Simulation summary

formula & space group & case & method & surface energy [J/m2] \\
\hline
CuMnCrO4 & Imma & (011)-oriented surface, top layer half a layer of Mn, then Cu & r²SCAN & 1.4 \\
Ca4MgAu & F-43m & (100)-oriented surface, top layer half a layer of Ca, then Ca & r²SCAN & 0.7 \\
TiFePt2 & I4/mmm & (001)-oriented surface, top layer half a layer of Pt, then TiFe & r²SCAN & 2.4 \\
BiInO4 & P2/c & (110)-oriented surface, top layer 2 O, then BiIn & r²SCAN & 1.3 \\
Sc4Rh2Pd & R-3m & (01-12)-oriented surface, top layer half a layer of Pd, then 2 Sc & r²SCAN & 1.4 \\
zinc oxide (ZnO) & P63mc & (10-10)-oriented surface, top layer half a layer of ZnO, then ZnO & r²SCAN & 1.5 \\
silver metaphosphate (AgPO3) & P21/c & (10-2)-oriented surface, top layer O, then O and AgO & r²SCAN & 0.2 \\
Cs(NH3)OH & P21/c & (001) surface, ending in H (out of CsH2) over H, N, half a plane of H, N, H, Cs, half a plane of H, H, CsH (out of CsH2) and H & r2SCAN+rVV10 & 0.3 \\
CaZn7O8 & P3m1 & (11-20)-oriented surface, top layer half a layer of Zn4O2, then O & r²SCAN & 0.9 \\
AgRuO4 & I41/a & (101)-oriented surface, top layer Ag, then O & r²SCAN & 0.4 \\
cubic Laves phase LaNi2 & - & (100)-oriented surface, top layer half a layer of La, then 2 Ni & r²SCAN & 1.1 \\
LaMg3 & Fm-3m & (111)-oriented surface, top layer half a layer of Mg, then Mg and La & r²SCAN & 1.0 \\